Task: estimate the r2SCAN+rVV10 result for the (001) surface of CuZn2GaS4 (space group I-42m).
Answer: surface energy per unit area 0.9 J m-2

Q: What does r2SCAN+rVV10 give for the (102) surface of Mg2HgZnSe4 (space group I-42m)?
A: The surface energy per unit area is 0.5 J m-2.

Q: What does r2SCAN give for ZnBeSi$_{2}$N$_{4}$(102) surface (space group I-4)?
A: The surface energy per unit area is 2.5 J m-2.

Q: What does r2SCAN give for Fe$_{6}$CoSi(111) surface (space group P4/mmm)?
A: The surface energy per unit area is 2.5 J m-2.

Q: What does r2SCAN+U+rVV10 give for the (111) surface of Sc2Ti2O7 (space group C2/m)?
A: The surface energy per unit area is 1.2 J m-2.

Q: What does r2SCAN give for the (110) surface of AgCuZnSiTe4 (space group I-4)?
A: The surface energy per unit area is 0.4 J m-2.

Q: What does r2SCAN+U give for Sr$_{2}$Mo$_{3}$O$_{8}$(10-11) surface (space group P6$_{3}$mc) (remark: may be polar)?
A: The surface energy per unit area is 1.2 J m-2.

Q: What does r2SCAN give for CaLaMgTaO$_{6}$(001) surface (space group P2$_{1}$)?
A: The surface energy per unit area is 1.4 J m-2.

Task: estimate the r2SCAN result for BiMg$_{2}$GaN$_{4}$(210) surface (space group Pmn2$_{1}$).
Answer: surface energy per unit area 1.5 J m-2

Task: estimate the r2SCAN result for MgAl(201) surface (space group P4/mmm).
Answer: surface energy per unit area 0.8 J m-2

Q: What does r2SCAN give for RuBe$_{4}$(211) surface (space group I4/m)?
A: The surface energy per unit area is 2.2 J m-2.

Task: estimate the r2SCAN result for the (101) face of ZnAl$_{2}$Te$_{4}$ (zinc aluminum telluride) (space group I-4).
Answer: surface energy per unit area 0.5 J m-2